At the TASK level, V_O close to the interface in SiO2/Si(001) model 3 (0.4 Å into the amorphous SiO2 from interface 1) (remark: one site in one model; a metastable level in HSE06; the same calculation in HSE06 missed its lab check) shows an E_t − E_v (+2/+1), Si of 0.06 eV.